Simulation summary

compound  case  method  remark  result
interstitial O in non-crystalline In-Zn oxide of metal ratio In:Zn = 1:1  site with a peroxide configuration at q = 0, O–Zn and O–In bonds of 1.96 and 2.13 Å on one O and 1.92 and 2.35 Å on the other, respectively  HSE06 (relaxed in HSE06)  a learned potential made the glass; not checked against measurements, and a related check on crystals missed; the RPA puts such levels lower in energy; one site in one model  E_c − ε(-2/0) 0.75 eV
single N-for-O substitution in an amorphous oxide with cation composition In:Ga:Zn = 2:3:1  parent site O, CN = 4: Ga (1.98 Å), In (2.14, 2.20, 2.28 Å)  HISS  a learned potential made the glass; not checked against measurements, and a related check on crystals missed; a single hole may be bound too weakly; one site in one model  E_c − ε(0/+1) 0.60 eV; E_c − ε(-1/0) 1.80 eV; ε(0/+1) − E_v 2.81 eV; ε(-1/0) − E_v 1.61 eV
interstitial O in non-crystalline In-Ga oxide of metal ratio In:Ga = 1:5  site that at defect charge 0 hosts a peroxo group, with two O–Ga bonds of 1.99 and 2.07 Å from one O and two of 1.88 and 2.34 Å from the other  HSE06 (relaxed in HSE06)  a learned potential made the glass; not checked against measurements, and a related check on crystals missed; one site in one model; a lower form of another sort isn't counted  E_c − ε(-1/0) 1.74 eV; E_c − ε(-2/-1) 2.22 eV; ε(-1/0) − E_v 1.43 eV; ε(-2/-1) − E_v 0.95 eV
single Cl-for-O substitution in a low-density model of amorphous InGaZnO4 at 5.53 g/cm³  site mean  DD-PBE0  a learned potential made the glass; not checked against measurements; some of its traps are shallow in r2SCAN, and may ionise in a larger cell  E_c − ε(-1/+1) 0.07 eV
N_O in a-Ga2O3  O site originally coordinated by four Ga atoms at 1.86, 1.94, 2.05 and 2.08 Å  DD-PBE0  a learned potential made the glass; not checked against measurements, and a related check on crystals missed; a single hole may be bound too weakly; one site in one model  E_c − ε(0/+1) 1.69 eV; E_c − ε(-1/0) 2.17 eV; ε(0/+1) − E_v 3.23 eV; ε(-1/0) − E_v 2.75 eV
nitrogen substituting for oxygen in amorphous gallium zinc oxide with Ga:Zn = 1:2  where the host O had one 1.82 Å bond to Ga and two bonds to Zn of 1.92 and 1.99 Å  DD-PBE0  a learned potential made the glass; not checked against measurements, and a related check on crystals missed; one site in one model  E_c − ε(-1/+1) 1.84 eV; ε(-1/+1) − E_v 2.14 eV
intact O2 molecule in the interstitial space of amorphous In–Ga–Zn oxide (In/Ga/Zn = 2/1/2)  averaged over void-adjacent sites  DFT-HSE06  a learned potential made the glass; not checked against measurements, and a related check on crystals missed  E_c − ε(-2/0) 0.41 eV; E_c − ε(-1/0) 0.56 eV; E_c − ε(-2/-1) 0.25 eV
interstitial H in amorphous In-Ga-Zn oxide (In:Ga:Zn = 2:1:1)  171-atom sample no. 5  DFT-r2SCAN  a learned potential made the glass; not checked against measurements; the RPA puts such levels lower in energy; the trap may ionise in a larger cell  energy of the conduction band minimum relative to the (+1/-1) transition level, between each charge state's most favourable site -0.92 eV
single N-for-O substitution in an amorphous oxide with cation composition In:Ga:Zn = 1:3:2  O site coordinated by one Ga (1.85 Å), two In (2.06, 2.12 Å) and one Zn (2.47 Å) in the pristine host  HISS  a learned potential made the glass; not checked against measurements, and a related check on crystals missed; a single hole may be bound too weakly; one site in one model  E_c − ε(0/+1) 2.48 eV; E_c − ε(-1/0) 1.31 eV; ε(0/+1) − E_v 1.39 eV; ε(-1/0) − E_v 2.56 eV
interstitial O in non-crystalline Ga-Zn oxide of metal ratio Ga:Zn = 5:1  site that at defect charge 0 hosts a peroxo group, with two O–Ga bonds of 2.06 and 2.07 Å from one O and two of 1.93 and 2.06 Å from the other  DFT-HSE06  a learned potential made the glass; not checked against measurements, and a related check on crystals missed; the RPA puts such levels lower in energy; one site in one model  E_c − ε(-2/0) 1.64 eV
nitrogen substituting for oxygen in amorphous indium zinc oxide with In:Zn = 2:1  O site, d(In–O) = 2.05, 2.11, 2.13 Å in the defect-free cell  HSE06 (relaxed in HSE06)  a learned potential made the glass; not checked against measurements, and a related check on crystals missed; the RPA puts such levels lower in energy; one site in one model  E_c − ε(-1/+1) 0.55 eV
interstitial H in non-crystalline In-Ga oxide of metal ratio In:Ga = 1:1  N = 180 atoms, sample 1  HISS  a learned potential made the glass; not checked against measurements  E_CBM − ε(+1/-1) for the lowest-energy site at each q (hydride only at q = -1) -0.75 eV; energy of the conduction band minimum relative to the (+1/-1) transition level, between each charge state's most favourable site -0.55 eV
single Cl-for-O substitution in an amorphous oxide with cation composition In:Ga:Zn = 4:2:3  O site, d(In–O) = 2.07, 2.10, 2.17 Å in the defect-free cell  DFT-HSE06  a learned potential made the glass; not checked against measurements; one site in one model; the ion has left its site, so it's more like an interstitial near a neutral vacancy  E_c − ε(-1/+1) -0.73 eV
N on O's site in amorphous In-Ga-Zn oxide (In:Ga:Zn = 3:2:1)  at an O site originally bonded to Ga at 1.86 Å, Ga at 1.95 Å, In at 2.15 Å  HSE06 (relaxed in HSE06)  a learned potential made the glass; not checked against measurements, and a related check on crystals missed; the RPA puts such levels lower in energy; one site in one model  E_c − ε(-1/+1) 0.65 eV
interstitial H in amorphous In-Ga-Zn-O with an In:Ga:Zn atomic ratio of 4:1:1  average over samples  DFT-HSE06  a learned potential made the glass; not checked against measurements; the RPA puts such levels lower in energy; some of its traps are shallow in r2SCAN, and may ionise in a larger cell  energy of the conduction band minimum relative to the (+1/-1) transition level, between each charge state's most favourable site -0.81 eV
single N-for-O substitution in an amorphous oxide with cation composition In:Ga:Zn = 1:2:1  O site originally coordinated by three Zn at 1.93, 1.94 and 2.01 Å and one Ga at 2.02 Å  DD-PBE0  a learned potential made the glass; not checked against measurements, and a related check on crystals missed; a single hole may be bound too weakly; one site in one model  E_c − ε(0/+1) 1.44 eV; E_c − ε(-1/0) 1.28 eV; ε(0/+1) − E_v 2.20 eV; ε(-1/0) − E_v 2.35 eV
nitrogen substituting for oxygen in amorphous indium zinc oxide with In:Zn = 1:3  O site originally coordinated by four Zn atoms at 1.96, 1.96, 2.00 and 2.05 Å  DFT-HSE06  a learned potential made the glass; not checked against measurements, and a related check on crystals missed; the RPA puts such levels lower in energy; one site in one model  E_c − ε(-1/+1) 0.96 eV
interstitial molecular O2 in amorphous gallium zinc oxide (Ga:Zn = 1:5)  at a site beside a void where it rests at charge 0 as a triplet O2 molecule, with O bonded to Zn at 2.29 Å, and O bonded to Zn at 2.44 Å  HISS  a learned potential made the glass; not checked against measurements, and a related check on crystals missed; one site in one model  E_c − ε(-1/0) 1.29 eV
interstitial O in amorphous In2O3  mean over sites  DD-PBE0  a learned potential made the glass; not checked against measurements, and a related check on crystals missed  E_c − ε(-2/0) 0.75 eV; ε(-2/0) − E_v 1.85 eV
interstitial O in amorphous In-Ga-Zn oxide (In:Ga:Zn = 3:1:1)  at a site where it rests at charge 0 as a peroxide ion, with O bonded to Zn at 1.96 Å, In at 2.22 Å, In at 2.26 Å, and O bonded to Ga at 2.03 Å, Zn at 2.05 Å, In at 2.59 Å  DD-PBE0  a learned potential made the glass; not checked against measurements, and a related check on crystals missed; a single hole may be bound too weakly; one site in one model; a lower form of another sort isn't counted  E_c − ε(-1/0) 0.89 eV; E_c − ε(-2/-1) 1.51 eV; ε(-1/0) − E_v 2.11 eV; ε(-2/-1) − E_v 1.49 eV
N on O's site in amorphous In-Ga-Zn oxide (In:Ga:Zn = 1:1:4)  at an O site originally bonded to Ga at 1.82 Å, Zn at 1.90 Å, Zn at 1.94 Å  HISS  a learned potential made the glass; not checked against measurements, and a related check on crystals missed; a single hole may be bound too weakly; one site in one model  E_c − ε(0/+1) 1.40 eV; E_c − ε(-1/0) 0.64 eV; ε(0/+1) − E_v 1.88 eV; ε(-1/0) − E_v 2.63 eV
interstitial O in amorphous In-Ga-Zn-O with an In:Ga:Zn atomic ratio of 10:1:1  site geometry at q = 0: peroxide, O(1)–In 2.12 Å, O(1)–Ga 2.15 Å, O(2)–In 2.17, 2.18 Å  DFT-r2SCAN  a learned potential made the glass; not checked against measurements, and a related check on crystals missed; a single hole may be bound too weakly; one site in one model; a lower form of another sort isn't counted  E_c − ε(-1/0) 0.34 eV; E_c − ε(-2/-1) 0.74 eV; ε(-1/0) − E_v 0.65 eV; ε(-2/-1) − E_v 0.25 eV
single N-for-O substitution in an amorphous oxide with cation composition In:Ga:Zn = 5:1:6  site mean  DFT-HSE06  a learned potential made the glass; not checked against measurements, and a related check on crystals missed; the RPA puts such levels lower in energy  E_c − ε(-1/+1) 0.49 eV
single N-for-O substitution in an amorphous oxide with cation composition In:Ga:Zn = 2:2:1  where the host O had one 1.79 Å bond to Ga and two bonds to In of 2.10 and 2.12 Å  HSE06 (relaxed in HSE06)  a learned potential made the glass; not checked against measurements, and a related check on crystals missed; one site in one model  E_c − ε(0/+1) 1.72 eV; E_c − ε(-1/0) 0.55 eV; ε(-1/+1) − E_v 1.66 eV; ε(0/+1) − E_v 1.07 eV; ε(-1/0) − E_v 2.24 eV
substrate-free 1L h-BN with one adsorbed Cr atom  -  r2SCAN+rVV10  the electrons may not be bound; the conduction band edge is a weakly bound state; such values missed their lab check  E_c − ε(-1/0) -0.05 eV
STHs (O-O peroxide defect, q = +2) in a-In-Ga-O (In/Ga = 3/1)  residing within a few Å of an O atom with states at the top of the valence band, original first shell: 1 Ga at 1.82 Å, 2 In at 2.06 and 2.10 Å  HISS  a learned potential made the glass; not checked against measurements, and a related check on crystals missed; one site in one model  E_c − ε(0/+2) 1.44 eV; ε(0/+2) − E_v 1.78 eV
single F-for-O substitution in an amorphous oxide with cation composition In:Ga:Zn = 1:4:1  O site, d(Ga–O) = 1.90, 1.90, 1.92 Å in the defect-free cell  DFT-r2SCAN  a learned potential made the glass; not checked against measurements; one site in one model; may include the glass's own relaxation; includes a lasting rearrangement of the glass  E_c − ε(-1/+1) -0.30 eV
nitrogen substituting for oxygen in amorphous indium gallium oxide with In:Ga = 1:2  where the host O had one 1.84 Å bond to Ga and two bonds to In of 2.11 and 2.19 Å  DFT-HSE06  a learned potential made the glass; not checked against measurements, and a related check on crystals missed; a single hole may be bound too weakly; one site in one model  E_c − ε(-1/0) 1.04 eV; ε(-1/0) − E_v 2.01 eV
interstitial H in non-crystalline In-Zn oxide of metal ratio In:Zn = 5:1  average over samples  HSE06 (relaxed in HSE06)  a learned potential made the glass; not checked against measurements; the RPA puts such levels lower in energy  E_CBM − ε(+1/-1) for the lowest-energy site at each q (hydride only at q = -1) -1.26 eV
STHs (O-O peroxide defect, q = +2) in a-In-Zn-O (In/Zn = 1/5)  average over sites at the VBM  DFT-r2SCAN  a learned potential made the glass; not checked against measurements, and a related check on crystals missed  E_c − ε(0/+2) 1.21 eV; ε(0/+2) − E_v -0.29 eV
an interstitial O2 molecule in amorphous In-Ga-Zn oxide (In:Ga:Zn = 1:1:2)  at a site beside a void where it rests at charge 0 as a triplet O2 molecule, with O bonded to no metal, and O bonded to no metal  HSE06 (relaxed in HSE06)  a learned potential made the glass; not checked against measurements, and a related check on crystals missed; one site in one model; includes a lasting rearrangement of the glass  E_c − ε(-2/0) 0.88 eV; E_c − ε(-2/-1) 1.07 eV